At the DFT (PBEsol) level, LaRhZn₂Al₂ (Cmmm) shows a mass per unit volume of 6.65 g/cm^3 and a N(EF) of 0.49 per eV per atom. At the DFT (r2SCAN) level, RaCaRh₂H₆ (Fm3̄m) shows a mean atomic volume of 11 Å^3/atom. According to r2SCAN+rVV10, VO₂(ClO₂) (Cmc2₁) (remark: without LO-TO splitting) has a highest-frequency Γ mode without LO–TO splitting of 1053 cm^-1. According to DFT (r2SCAN), SrCaTe₂O₆ (P1̄) has a net spin moment of 0.0 μ_B/atom. According to r2SCAN+rVV10, CaI₂ (Pbcn) has a calculated min. direct gap of 4.08 eV. At the hybrid DFT (HSE06) level, KBiTi₂O₆ (R3) shows a static εr of 18. As measured, K0.5Bi0.5TiO3 (alloy, tetragonal perovskite, P4mm) has a static permittivity of 508 (ceramic, 298 K, at 1 kHz, unpoled, 2 mol% MnO2 added, 94.8% dense). At the DFT (r2SCAN) level, Ba₂ZnTeO₆ (R3̄m) shows a mh* along the heaviest direction of 3.04 mₑ, a splitting between the top two valence bands at the VBM of 0.36 eV, a closest approach in energy of the next band to the lowest conduction band in the vicinity of the CBM of 1.72 eV, a minimum energy spacing between the highest and second-highest valence bands near the band edge of 0.00 eV, an energy separation between the CBM and the opposite-spin conduction band edge of 0.00 eV and an absolute VBM offset between spin channels of 0.00 eV. At the r2SCAN+rVV10 with independent particles and G0W0's gap, at 1064 nm level, ThTe3 (P21/m) shows a refractive-index anisotropy Δn at 1064 nm (when below the direct energy gap) of 1.109 and a refractive index n at 1064 nm (below the direct band gap) of 3.27. According to DFT (r2SCAN), T′-Sm₂CuO₄ has a mean atomic volume of 13 Å^3/atom. According to DFT (r2SCAN), Ge2ON2 (Pbcn) (temperature: 300) has a maximum directional lattice thermal conductivity at 300 K from the Boltzmann transport equation with r2SCAN of 24.51 W/m·K, a lattice thermal conductivity along the least conductive direction at 300 K (r2SCAN) of 15.01 W/m·K, a ratio of the largest to the smallest principal lattice thermal conductivity at 300 K calculated with r2SCAN of 1.6, a lattice contribution to the thermal conductivity at 300 K (directional average, single isotope per element, r2SCAN + BTE) of 21.37 W/m·K, a r2SCAN average phonon linewidth-to-frequency ratio at 300 K of 1.1 % and a Wigner coherence term as a fraction of the total lattice thermal conductivity at 300 K (r2SCAN, Boltzmann transport) of 2 %. At the derived from perturbation theory for the dielectric response (r2SCAN) level, Rb₂ZrBr₆ (Fm3̄m) shows a largest principal refractive index of 1.85 and a max. principal BEC of Zr of 4.56 e. At the DFT (r2SCAN) level, YPt₂Al₂ (P4/nmm) shows a net spin moment of 0.0 μ_B/atom.